Computed values

HSE06 gives a neutral Pt vacancy defect (Vac$_{\mathrm{Pt}}$) in Sr$_{2}$PtH$_{4}$ [I4/mmm] (35-atom cell, chemical potentials of the pure elements) (remark: doubtful: it includes the strain energy of another functional's geometry) an E$_{form}$ of 2.27 eV.
r2SCAN+D3(BJ) predicts that a neutral Te-on-Se antisite defect (Te$_{\mathrm{Se}}$) in CdSnSeTe [R3m] (28-atom cell, chemical potentials of the pure elements) (remark: doubtful: it includes the strain energy of another functional's geometry) has an E$_{form}$ of 0.07 eV.
GGA-PBEsol predicts that a neutral Ca-on-Co antisite defect (Ca$_{\mathrm{Co}}$) in CaLaCo$_{4}$ [F$\bar{4}$3m] (24-atom cell, chemical potentials of the pure elements) has an E$_{form}$ of 2.22 eV.
HSE06 gives a neutral Pd-on-Ga antisite (4-fold site) in SrPdAuGa2 [Cmme] (30-atom cell, from the pure elements) (remark: doubtful: it includes the strain energy of another functional's geometry) an E$_{form}$ of -0.08 eV.
HSE06 gives a neutral Cd vacancy defect (Vac$_{\mathrm{Cd}}$) (site 3 of 3) in Cd$_{3}$Hg$_{3}$S$_{5}$Se [P1] (36-atom cell, chemical potentials of the pure elements) (remark: doubtful: it includes the strain energy of another functional's geometry) an E$_{form}$ of 4.73 eV.
r²SCAN gives a neutral La vacancy in BeLa3CrS7 [P63] (24-atom cell, from the pure elements) (remark: not the ground state) an E$_{form}$ of 9.97 eV.
r²SCAN gives a neutral O interstitial in FeCo3 [I4/mmm] (32-atom cell, Co-rich) an E$_{form}$ of -0.38 eV.
r²SCAN gives a neutral Zn-on-Mg antisite defect (Zn$_{\mathrm{Mg}}$) in MgZn$_{2}$O$_{3}$ [P$\bar{3}$m1] (48-atom cell, chemical potentials of the pure elements) an E$_{form}$ of 2.86 eV.
PET-OMat-S (machine-learned potential) predicts that a neutral Al-on-As antisite defect (Al$_{\mathrm{As}}$) (site 2 of 3) in GaAl$_{5}$PAs$_{5}$ [R3] (24-atom cell, chemical potentials of the pure elements) has an E$_{form}$ of 3.15 eV.
r²SCAN predicts that a neutral Co-on-Al antisite (next to 6 Al, 4 Cu and 1 Rh) in RhCoCu2Al6 [P3m1] (30-atom cell, from the pure elements) has an E$_{form}$ of 1.46 eV.
r²SCAN gives a neutral Se vacancy defect (Vac$_{\mathrm{Se}}$) in a sheet of PdSeO$_{3}$ (40-atom cell, chemical potentials of the pure elements) an E$_{form}$ of 3.28 eV.
HSE06 predicts that a neutral Br vacancy (site 1 of 4) in PBr5 [Pbcm] (48-atom cell, Br-rich) (remark: doubtful: it includes the strain energy of another functional's geometry) has an E$_{form}$ of 1.70 eV.